Simulation summary

Task: estimate the DFT-r2SCAN result for Mo3Fe2GaN in Fd-3m.
Answer: density 9.17 g/cm³, energy above competing phases -16 meV/atom, cohesive energy 5.11 eV/atom and states at Fermi level 0.17 per eV per atom

Task: estimate the DFT-r2SCAN result for D022 titanium trialuminide.
Answer: density 3.42 g/cm³, energy above competing phases 9 meV/atom, cohesive energy 4.30 eV/atom and states at Fermi level 0.39 per eV per atom
In the lab, TiAl3 (I4/mmm) shows a density of 3.369 g/cm³ (D0_22).

Q: What does DFT-r2SCAN give for Mg7In3Si in P-6m2?
A: The density is 3.66 g/cm³, the cohesive energy is 2.25 eV/atom and the states at Fermi level is 0.356 per eV per atom.

Task: estimate the r2SCAN+U result for Cu2NiO2 in C2/c.
Answer: density 5.77 g/cm³ and energy above competing phases 168 meV/atom

Task: estimate the r2SCAN+rVV10 result for Li2HgSiSe4 in P-42m.
Answer: density 4.86 g/cm³, energy above competing phases 28 meV/atom and cohesive energy 3.25 eV/atom

Q: What does DFT-r2SCAN give for NdCrOSeS in C2/m?
A: The density is 6.07 g/cm³ and the energy above competing phases is 9 meV/atom.

Task: estimate the r2SCAN+rVV10 result for LiGa2AsTe2 in I-4m2.
Answer: density 4.94 g/cm³, energy above competing phases 28 meV/atom and cohesive energy 3.22 eV/atom

Task: estimate the DFT-r2SCAN result for La3Co8 in Im-3m.
Answer: density 8.23 g/cm³, energy above competing phases 92 meV/atom, cohesive energy 4.46 eV/atom and states at Fermi level 0.67 per eV per atom

Task: estimate the DFT-r2SCAN result for Sc7B10S2 in P-31m.
Answer: density 3.47 g/cm³, energy above competing phases 122 meV/atom, cohesive energy 6.09 eV/atom and states at Fermi level 0.27 per eV per atom

Task: estimate the DFT-r2SCAN result for La8LuAgSi6O26 in P3.
Answer: density 5.68 g/cm³, energy above competing phases 0 meV/atom and cohesive energy 6.78 eV/atom

Q: What does r2SCAN+rVV10 give for Cu2ZnGaSi2P3S3 in P31?
A: The density is 3.85 g/cm³, the energy above competing phases is 26 meV/atom and the cohesive energy is 4.06 eV/atom.

Q: What does vdW-DF3-opt2 give for Na2Li4GeSbS2 in I-4m2?
A: The density is 2.91 g/cm³, the energy above competing phases is 155 meV/atom and the states at Fermi level is 0.18 per eV per atom.